Computed values

Compound & Space group & Functional & Result \\
\hline
Cr$_2$AgTe$_4$ & Fd$\bar{3}$m & r2SCAN+rVV10 & unscreened plasma energy of free electrons 2.68 eV; lowest plasmon 16.66 eV; sunlight absorbed by an opaque piece 63 %; daylight through a 10 nm film 44 %; mean interband ε2 from 800 to 2500 nm 12 \\
BiRh3O6 & Cmmm & DFT (r2SCAN) & unscreened plasma energy of free electrons 2.70 eV; least unscreened plasma energy over polarisations 1.69 eV; sunlight absorbed by an opaque piece 60 %; daylight through a 10 nm film 44 %; width of hyperbolic range 0.35 eV; mean interband ε2 from 800 to 2500 nm 14 \\
AuPt$_8$Ca$_3$ & R3m & DFT (r2SCAN) & unscreened plasma energy of free electrons 4.19 eV; least unscreened plasma energy over polarisations 4.04 eV; plasmonic quality −ε1/ε2 at 633 nm 0.32; sunlight absorbed by an opaque piece 37 %; daylight through a 10 nm film 25 %; width of hyperbolic range 0.00 eV \\
GaIrRhZr & I$\bar{4}$m2 & DFT (r2SCAN) & unscreened plasma energy of free electrons 5.12 eV; least unscreened plasma energy over polarisations 2.06 eV; lowest plasmon 15.46 eV; sunlight absorbed by an opaque piece 44 %; daylight through a 10 nm film 19 %; width of hyperbolic range 1.26 eV \\
Zn$_4$CuY$_5$ & P4/mmm & DFT (r2SCAN) & unscreened plasma energy of free electrons 3.83 eV; least unscreened plasma energy over polarisations 3.44 eV; lowest plasmon 12.61 eV; sunlight absorbed by an opaque piece 47 %; daylight through a 10 nm film 30 %; width of hyperbolic range 0.00 eV \\
Ag2TaBr8 & P2/m & r2SCAN+rVV10 & unscreened plasma energy of free electrons 1.69 eV; least unscreened plasma energy over polarisations 0.35 eV; lowest plasmon 18.56 eV; sunlight absorbed by an opaque piece 78 %; daylight through a 10 nm film 63 %; width of hyperbolic range 0.52 eV \\
AlRh$_3$Zr$_2$ & P6$_3$/mmc & DFT (r2SCAN) & unscreened plasma energy of free electrons 3.59 eV; least unscreened plasma energy over polarisations 2.94 eV; lowest plasmon 17.69 eV; plasmonic quality −ε1/ε2 at 633 nm 0.23; sunlight absorbed by an opaque piece 37 %; daylight through a 10 nm film 18 % \\
ZnRhSrGe$_2$ & I$\bar{4}$m2 & DFT (r2SCAN) & unscreened plasma energy of free electrons 4.78 eV; lowest plasmon 14.38 eV; sunlight absorbed by an opaque piece 45 %; daylight through a 10 nm film 36 %; width of hyperbolic range 0.00 eV; mean interband ε2 from 800 to 2500 nm 22 \\
Zr$_6$C$_2$NS$_3$ & C2/m & DFT (r2SCAN) & unscreened plasma energy of free electrons 4.04 eV; least unscreened plasma energy over polarisations 1.42 eV; lowest plasmon 20.20 eV; sunlight absorbed by an opaque piece 47 %; daylight through a 10 nm film 42 %; width of hyperbolic range 0.13 eV \\
Cu$_3$Ni$_2$Ti$_2$ & C2/m & DFT (r2SCAN) & unscreened plasma energy of free electrons 3.49 eV; least unscreened plasma energy over polarisations 2.22 eV; lowest plasmon 13.10 eV; sunlight absorbed by an opaque piece 46 %; daylight through a 10 nm film 16 %; width of hyperbolic range 0.00 eV \\
Ga$_2$Ca & Imma & DFT (r2SCAN) & unscreened plasma energy of free electrons 3.34 eV; least unscreened plasma energy over polarisations 2.75 eV; lowest plasmon 13.30 eV; sunlight absorbed by an opaque piece 43 %; daylight through a 10 nm film 14 %; width of hyperbolic range 0.00 eV \\
CaLaPd5Ga2 & P4/mmm & DFT (r2SCAN) & unscreened plasma energy of free electrons 4.25 eV; least unscreened plasma energy over polarisations 3.96 eV; lowest plasmon 10.95 eV; sunlight absorbed by an opaque piece 42 %; daylight through a 10 nm film 25 %; width of hyperbolic range 0.00 eV \\